Simulation summary

Q: What does PBEsol ΔSCF on r2SCAN+rVV10 geometries give for a surface Hf atom (bonded to 5 O and H, and to Si of the adsorbate; 0.9 Å below the adsorbate-free surface's top heavy atom) beside intact adsorbed SiHMe3 on bare monoclinic-phase HfO$_{2}$ (001) substrate (adsorbed at an areal density of 0.95/nm²) (remark: its lab check passed, but had no case like this; the surface is metastable, as it has a lower form; at best metastable, as a reacted form is lower; less sure for a transition metal in a compound)?
A: The core-level Hf 4f7/2 binding-energy shift (relative to the substrate's own line) is 0.00 eV.